Within PET-OMat-S (machine-learned potential), Ce₄CuIn₂Pt₃ (Amm2) is found to have a bulk modulus of 85 GPa.
Au₄HgZn₃Zr₈ (Immm) was studied in PET-OMAD-S (machine-learned potential), where its volume equals 19 Å³/atom.